Calculated properties

RbAg₃Te₂ (space group P-3m1, trigonal), neutral vacancy on the Te sublattice (V_Te), 36-atom cell, from the pure elements by SevenNet-0 (machine-learned potential) -> E_form 2.1 eV
Ga₆NP₃As₂ (space group Pm, monoclinic), neutral Ga antisite on the As site (Ga_As) (site 1 of 2), 24-atom cell, from the pure elements by PET-OMAD-S (machine-learned potential) -> E_form 1.8 eV
La2Ag3GaAl4 (space group P-4m2), neutral Al-on-La antisite, 30-atom cell, from the pure elements by DFT (LDA) (remark: doubtful: it includes the strain energy of another functional's geometry) -> E_form 3.4 eV
Mg2PtPd (space group Cmmm), neutral Pd-on-Pt antisite, 32-atom cell, from the pure elements by hybrid DFT (HSE06) (remark: doubtful: it includes the strain energy of another functional's geometry) -> E_form 0.3 eV
In₂Al₂AsSb₃ (space group Pm, monoclinic), neutral vacancy on the Sb sublattice (V_Sb) (site 2 of 3), 32-atom cell, from the pure elements by MACE-MPA-0+D3(BJ) (machine-learned potential) -> E_form 1.5 eV
CdHg₆ZnS₈ (space group P-42m, tetragonal), neutral Zn antisite on the Hg site (Zn_Hg) (site 3 of 3), 32-atom cell, from the pure elements by DFT (PBEsol) -> E_form -1.0 eV
ZnCN₂ (space group R-3m, rhombohedral), neutral interstitial F (Fᵢ), 32-atom cell, from the pure elements by SevenNet-0 (machine-learned potential) -> E_form -0.3 eV
In₅AlN₂As₄ (space group P3m1, trigonal), neutral interstitial H (Hᵢ), 36-atom cell, from the pure elements by DFT (LDA) (remark: doubtful: it includes the strain energy of another functional's geometry) -> E_form -0.8 eV